Calculated properties

compound, case, functional, result
gaseous Ti(OMe)3(OSiMe3)⁺, "doublet, cation of: trimethoxo(trimethylsiloxo)titanium", ωB97X-D3(BJ), stockholder (Hirshfeld) charge on Ti 0.70 e; minimum Hirshfeld charge of any OMe ligand -0.11 e; max q_Hirshfeld(OMe ligand) -0.07 e; Hirshfeld charge on the OSiMe3 ligand 0.55 e; Hirshfeld N_α − N_β for the Ti atom 0.00; net Hirshfeld spin per methoxy fragment 0
gaseous Ti(NHMe)(NMe2)3⁺, "doublet, cation of: tris(dimethylamido)(methylamido)titanium", ωB97X-D3(BJ), stockholder (Hirshfeld) charge on Ti 0.53 e; summed Hirshfeld atomic charges of the methylamido ligand -0.02 e; minimum Hirshfeld fragment charge q(NMe₂) of one dimethylamido ligand 0.04 e; highest charge on one dimethylamino ligand from Hirshfeld population analysis 0.39 e; Hirshfeld N_α − N_β for the Ti atom -0.03; stockholder spin population of the methylamido ligand 0.02